LAK on r2SCAN geometries predicts that an O atom (bonded to 1 In, 2 Ga and 1 Zn; 2.40 Å from the defect) at interstitial H (charge -1; as H on metal; nearest metals Ga at 1.8 Å, Zn at 1.9 Å, In at 2.0 Å, Ga at 3.3 Å and Zn at 3.7 Å) in amorphous In-Ga-Zn oxide (In:Ga:Zn = 2:2:1) (remark: such values missed their lab check; a learned potential made the glass; usually not the lowest form at this charge) has a NQCC C_Q for ¹⁷O of -4.10 MHz. HSE06 + Boltzmann transport with a constant relaxation time gives Nb5Si3B (#193) (r2SCAN structure) (remark: the same calculation in r2SCAN missed its lab check on Hall coefficients for a constant mean free path; the mean Hall coefficient's sign depends on the scattering that is assumed) a low-field ordinary Hall constant at 295 K for a field applied along the a direction (positive if hole-like) of -5.11 ×10⁻¹⁰ m³/C, an ordinary Hall resistivity per unit field ρH/B at 295 K for weak B along c (negative for electron-like conduction) of 1.51 ×10⁻¹⁰ m³/C and a direction-averaged ordinary low-field Hall coefficient RH at 295 K (negative for electrons) of -2.90 ×10⁻¹⁰ m³/C. DFT-r2SCAN gives Mo self-diffusion along the Σ3 (110) twist grain boundary in bcc Mo (remark: this method missed its lab check) an Ea along [1-12], with any defect formation energy included of 3.87 eV, an Ea along [1-1-1], with any defect formation energy included of 3.67 eV and a minimum activation energy over directions, referenced to bulk diffusion of -0.75 eV. harmonic transition-state theory on RPBE//rev-vdW-DF2 predicts that H loss from CH3C(CH3)CH3* to give CH3C(CH2)CH3* and H* on the N-terminated (10-11) facet of epsilon-TaN has a log10 of the rate constant of the forward reaction in s⁻¹ at 200 °C of 13.0, a log10 of the rate constant of the forward reaction in s⁻¹ at 300 °C of 13.1, a log10 of the rate constant of the forward reaction in s⁻¹ at 400 °C of 13.1 and a log10 of the reverse rate coefficient in s⁻¹ per surface site at 300 °C, for unit coverages of the reacting species of 5.1.